First-principles data

Task: estimate the r²SCAN+rVV10 shifted to the HSE06 gap result for CaLa2Se4 [P2/m].
Answer: calculated absorption threshold measured from the band-gap energy 0.63 eV, direct absorption onset at α = 10 μm⁻¹ 3.02 eV, direct absorption coefficient at 589 nm 0.074 per μm and ideal solar cell efficiency for a 0.5 μm thick absorber with direct absorption only 10.0 %

Q: What does r²SCAN+rVV10 give for UTeI [Pmmn]?
A: The average Bader charge of U is 1.76 e, the average Bader charge of Te is -1.13 e and the average Bader charge of I is -0.62 e.